DFT results

Zr2GaN (P6_3/mmc), (10-11) face by DFT (r2SCAN) → surface energy 1.70 J/m2
Al3VO6 (R-3), (11-1) surface by r2SCAN+U → surface energy 1.70 J/m2
BaMgAl4CSe6 (F-43m), (1 1 1) face by DFT (r2SCAN) (remark: may be polar) → surface energy 0.77 J/m2
Mn3Ga (I4/mmm), (112) surface by DFT (r2SCAN) → surface energy 1.39 J/m2
Ni7PdSi8 (P-1), (0 1 0) face, non-spin-polarized by DFT (r2SCAN) → surface energy 1.81 J/m2
La2TiVO6 (P2_1/c), (1 1 -1) face by r2SCAN+U → surface energy 1.55 J/m2
Hf2AlGe (Amm2), (1 1 1) face by DFT (PBEsol) → surface energy 1.77 J/m2
Hf4P2N3 (R-3m), (01-18) face by DFT (r2SCAN) → surface energy 1.05 J/m2
Cd3(BO3)2 (Pnnm), (2 1 1) face by DFT (r2SCAN) → surface energy 0.82 J/m2
Pt4Si (Cmmm), (111) surface by DFT (LDA) → surface energy 2.04 J/m2
(C3AsN3F8)3(C3AsN3IF7) (P1), (1 0 -1) face by r2SCAN+rVV10 → surface energy 0.11 J/m2
Ti2FeCo3Sn2 (Pn-3m), (2 2 1) face by DFT (r2SCAN) → surface energy 2.16 J/m2
Nb5WOs2 (P-4m2), (1 1 2) face by DFT (r2SCAN) → surface energy 3.11 J/m2
Ti2Ge2F15 (P3), (2-1-11) face by r2SCAN+U+rVV10 (remark: perhaps lowered by a distortion) → surface energy 0.15 J/m2
GdB2 (P6/mmm), (11-20) surface by DFT (r2SCAN) → surface energy 1.84 J/m2
Na4TiTeSe3 (P2_1), (0 1 1) face by r2SCAN+rVV10 → surface energy 0.37 J/m2
RhBi3 (Pnma), (1 0 2) face by r2SCAN+rVV10 → surface energy 0.47 J/m2
WRe2Fe2CoP3 (Pnma), (1 0 1) face by DFT (r2SCAN) → surface energy 2.22 J/m2
Y2C (R-3m), (10-17) face by DFT (PBEsol) → surface energy 1.05 J/m2
Ca5Ag2Sb (I4/mcm), (1 0 5) face by r2SCAN+rVV10 → surface energy 0.73 J/m2
TaAu12 (Im-3), (111) surface by DFT (r2SCAN) → surface energy 1.00 J/m2
SrCu2O3 (Cmmm), (1 0 1) face by r2SCAN+U → surface energy 0.98 J/m2
Zr4ON3 (Pm-3m), (310) surface by DFT (r2SCAN) → surface energy 1.92 J/m2
Al2WO6 (Pbcn), (1 3 1) face by DFT (r2SCAN) → surface energy 1.25 J/m2